Calculated properties

bare Rh(111) slab, surface Rh atom (bonded to H and 9 Rh; level with the adsorbate-free surface's top heavy atom; one of 3 alike) beside the adsorbed product of the step H2O → OH* + H* (H2O dissociates at a bond to H), θ = 1.01 nm⁻² | PBEsol ΔSCF on r2SCAN+rVV10 geometries (remark: the product may have lower forms) | core-level Rh 3d5/2 binding energy (from the Fermi level, calibrated to one measured line) 306.80 eV | core-level Rh 3d5/2 binding-energy shift (relative to the substrate's own line) -0.41 eV